Crystal & Space group & Case & Functional & Remark & Result & expt. \\
\hline
intermetallic Mn$_3$Ir & - & (0001) slab, thickness ≈ 8 Å & LDA & - & density of states within about 0.2 eV of the Fermi level 1.221 states/eV per atom & - \\
rutile TiO2 & P42/mnm & F substituting for O, under -1.2% of biaxial strain in the (001) plane, 1 in 16 & GFN1-xTB (tight binding) & - & computed widest gap near the Fermi level 1.821 eV; computed gap between filled and empty levels 0.000 eV & undoped TiO2 (rutile, P42/mnm): band gap 3.0 eV \\
wurtzite aluminium arsenide & No. 186 & point defect Ge$_{\mathrm{Al}}$, 1 of 18 replaced & SevenNet-l3i5 (machine-learned potential) & - & substitution energy 1.15 eV & - \\
intermetallic FeCo$_3$ & No. 221 & (111) facet, 4.0 Å thin film & vdW-DF-cx & doubtful: it includes the strain energy of another functional's geometry & surface energy 2.95 J/m2 & - \\
Ti4Nb3Al9 & P4/mmm & neutral Ti-on-Nb antisite (site 1 of 2), 32-atom cell & PBE & - & density of states within about 0.4 eV of the Fermi level 0.634 states/eV per atom & - \\
Hf2ZrS6 & C2/m & sheet, 1 layer & PBEsol & doubtful: it includes the strain energy of another functional's geometry & formation energy -1.58 eV/atom & - \\
tungsten molybdenum telluride WMoTe$_4$ & No. 51 & point defect V$_{\mathrm{Mo}}$ (q = 0), 24-site supercell & rev-vdW-DF2 & - & mean outward shift of the defect site's first shell of neighbours -0.085 Å; largest shift of a host atom 0.208 Å & - \\
cerussite (lead(II) carbonate) & - & (001) facet, 4.3 Å thin film & PBE & - & electron affinity 2.45 eV & - \\
intermetallic Ni$_2$Al$_5$ & No. 166 & (11-20) facet, 4.2 Å thin film & LDA & doubtful & density of states within about 0.2 eV of the Fermi level 0.617 states/eV per atom & - \\
GeSi3O8 & C2/m & Ag substituting for Si (site 2 of 2), 1 in 9 & PBE & - & lattice constant a 8.770 Å; lattice constant b 5.575 Å; lattice constant c 4.362 Å; mean distance from the doped site to its 6 nearest neighbours 2.018 Å; change in volume per atom 4.230 % & - \\
TaMoS4 & P-6m2 & As substituting for S (next to 3 Ta), 1 in 16 & rev-vdW-DF2 & - & substitution energy 2.40 eV & - \\
Ag3PS4 & Pmn21 & (100) surface, 3.8 Å film & PBEsol & - & mean distance to the nearest neighbour 2.163 Å; distance between the film's outermost nuclei 3.503 Å; shortest distance between two atoms 2.001 Å & - \\
AlGaAsP & No. 24 & - & PET-OMat-S (machine-learned potential) & - & shear modulus (Hill average) 43.32 GPa; Young's modulus (Hill average) 107.8 GPa; energy of mixing from GaAlAs2 and GaAlP2 in the P-4m2 structure 3.249 meV/atom; Poisson's ratio (Hill average) 0.245; Vickers hardness (empirical estimate) 6.541 GPa; longitudinal speed of sound in a polycrystal 5.815 km/s & - \\
boron antimonide & - & (110) slab, t ≈ 8 Å, outermost Sb atoms replaced with P & LDA & - & ionization potential 5.20 eV & - \\
indium gallium sulfide InGaS$_2$ & No. 187 & point defect Zn$_{\mathrm{Ga}}$, 1 of 8 replaced & PBE+D3(BJ) & - & lattice constant a 3.748 Å; lattice constant c 15.43 Å; change in volume per atom -1.118 % & - \\
In3Ga2AlP6 & P3m1 & neutral Ga vacancy (site 1 of 2), 36-atom cell & PBE+D4 & doubtful: the moment doesn't fit the electron count, so bands are partly filled on this k-mesh & net spin moment of the cell 1.238 μB; largest spin moment on one atom 0.443 μB & - \\